DFT results

We ran r2SCAN with half a core hole on an O atom (of a hydroxyl; neighbours Ga at 1.88 Å (which has 4 O), Zn at 2.06 Å (5 O); H at 0.992 Å; 0.99 Å from the defect) at interstitial H (charge +1; as a hydroxyl; nearest metals Zn at 2.3 Å, Ga at 2.4 Å, Zn at 2.8 Å, In at 3.0 Å and Ga at 3.1 Å) in non-crystalline InGaZnO4 (remark: such values missed their lab check; a learned potential made the glass; the structure isn't a minimum in HSE06; includes a lasting rearrangement of the glass) and found that its O K-edge absorption onset shift relative to the same atom without the defect is 2.10 eV and its defect-induced shift of the same atom's O K-edge absorption centroid is 1.28 eV.
When an O atom (of a hydroxyl; neighbours Zn at 2.03 Å (which has 4 O), Zn at 2.05 Å (5 O), In at 2.26 Å (5 O); H at 0.979 Å; 0.98 Å from the defect) at interstitial H (charge +1; as a hydroxyl; nearest metals Zn at 2.3 Å, Zn at 2.4 Å, Zn at 2.4 Å, In at 2.5 Å and Ga at 3.0 Å) in amorphous multicomponent oxide with In, Ga and Zn cations in a mole ratio of 4:2:3 is calculated with LAK with a full core hole on r2SCAN geometries (remark: such values missed their lab check; a learned potential made the glass), the O K-edge absorption onset shift relative to the same atom without the defect is 2.30 eV and the defect-induced shift of the same atom's O K-edge absorption centroid is 0.79 eV.